DFT results

When YScIn2N4 (I4/mmm) is calculated with r²SCAN0, the calculated largest spacing between adjacent energy levels near the Fermi level is 1.851 eV and the calculated ε(lowest unoccupied) − ε(highest occupied) is 1.851 eV.
We ran HSE06 on an antimony atom occupying a sulfur lattice site (site 6 of 6) in Cd4Hg3S6Se (P1) (1-in-12 replacement) (remark: doubtful: the moment doesn't fit the electron count, so bands are partly filled on this k-mesh) and found that its calculated largest spacing between adjacent energy levels near the Fermi level is 0.331 eV, its calculated ε(lowest unoccupied) − ε(highest occupied) is 0.000 eV, its total spin moment ms of the cell is 0.500 μB and its maximum local spin moment is 0.167 μB.
When a boron atom occupying a tin lattice site (site 2 of 3) in ordered Sn0.3Ge0.4Si0.3 (Imm2) (1-in-9 replacement) is calculated with HSE06, the calculated largest spacing between adjacent energy levels near the Fermi level is 0.576 eV and the calculated ε(lowest unoccupied) − ε(highest occupied) is 0.000 eV.
We ran r²SCANh on ordered In0.75Al0.25P0.625As0.375 (P1) and found that its calculated largest spacing between adjacent energy levels near the Fermi level is 1.601 eV and its calculated ε(lowest unoccupied) − ε(highest occupied) is 1.601 eV.
We ran TASK on a neutral Te vacancy (site 3 of 3) in Pb5CdSe3Te3 (P3m1) (36-atom cell) and found that its calculated largest spacing between adjacent energy levels near the Fermi level is 0.920 eV and its calculated ε(lowest unoccupied) − ε(highest occupied) is 0.920 eV.
We ran r²SCAN on a neutral La vacancy (site 1 of 2) in NaLa2TaO6 (R3) (30-atom cell) (remark: doubtful: the cell, or its vacuum, may be too small for this result) and found that its calculated largest spacing between adjacent energy levels near the Fermi level is 3.027 eV and its calculated ε(lowest unoccupied) − ε(highest occupied) is 1.120 eV.
When a gold atom occupying a zinc lattice site (site 1 of 4) in Cd2Zn4S3Se3 (Pm) (1-in-8 replacement) is calculated with HSE06, the calculated largest spacing between adjacent energy levels near the Fermi level is 1.501 eV and the calculated ε(lowest unoccupied) − ε(highest occupied) is 0.000 eV.
When W2SeTe3 (P-6m2) is calculated with rev-vdW-DF2, the calculated largest spacing between adjacent energy levels near the Fermi level is 0.310 eV and the calculated ε(lowest unoccupied) − ε(highest occupied) is 0.310 eV.